Crystal; Symmetry; Case; Functional; Remark; WF [eV]; lab value
Zr2S; P-3m1; (11-20) face, t_film = 3.5 Å; r²SCAN+SOC; -; 3.67; -
Co4PtNi8; C2/m; (100) face, t_film = 3.9 Å; HSE06; -; 3.93; -
TiMnSb; P4/nmm; (001) face, t_film = 18.1 Å; WC; -; 3.64; -
TiNbMo4Ru2; R-3m; (10-10) face, t_film = 6.4 Å; r²SCAN; -; 3.96; -
V7Si; I4/mmm; (100) face, t_film = 6.3 Å; HSE06; -; 4.66; -
TaPd8; I4/mmm; (100) face, t_film = 4.1 Å; HSE06; -; 4.37; -
Y6BSe3S2; C2/m; (010) face, t_film = 11.7 Å; HSE06; -; 2.39; -
MnCo4Al5; P4/mmm; (110) face, t_film = 6.0 Å; HISS; doubtful; 4.59; -
LaRhPF; P4/nmm; (100) face, t_film = 5.8 Å; r²SCAN; -; 3.50; -
Ag3Ga2; -; (0001)-oriented film, about 11 Å thick, with tin in place of the outermost gallium; r²SCAN; doubtful: the cells may differ in a second way, such as a distortion that only some of them made, so their differences needn't come from the stated change; 4.38; -
TaRu2; I4_1/amd; (001) face, t_film = 18.0 Å; r²SCAN; -; 4.91; -
Ni3AgSn2Sb; Cm; (010) face, t_film = 6.2 Å; PBEsol; -; 4.46; -
TaNbMo2; Cmm2; (010) surface, 6.9 Å film; r²SCAN; -; 4.72; -
Ti6SnSb2; -; (10-10)-oriented film, around 12 Å in thickness, indices relative to the ordered structure's axes; r²SCAN; -; 3.93; -
SrAl; R-3m; (11-20) surface, 11.2 Å film; HSE03; -; 3.13; -
PdZn5; -; (010)-oriented film, about 12 Å thick, with magnesium in place of the outermost zinc; r²SCAN; -; 3.46; -
Ta2Ru3IrAl2; P4mm; (110) face, t_film = 8.7 Å; PBEsol; -; 4.74; -
LaCoAl; Pbcm; (100) face, t_film = 16.7 Å; r²SCAN+rVV10; -; 2.34; -
Sr3PdCu; -; (010) film, about 8 Å thick (on the ordered crystal's own axes), with Ca for the outermost Sr; r²SCAN; -; 2.89; -
rutile tungsten dioxide; -; (101) face, t_film = 7.1 Å; rev-vdW-DF2; -; 4.16; WO2 (P21/c): work function = 4.95 eV
RhPtCu2; R3m; (11-20) face, t_film = 5.3 Å; r²SCAN; -; 4.81; -
Cu2TiTe3; -; I substituting for Te (next to 3 Cu and 2 Ti) in a sheet, doped with 5.56% iodine; r²SCAN-L; doubtful; 4.25; -
V5Ga3; I-4m2; (100) face, t_film = 5.5 Å; HSE06; -; 4.41; -
chromium gallium carbide; R-3m; (11-20) face, t_film = 4.3 Å; HSE12; doubtful; 4.41; -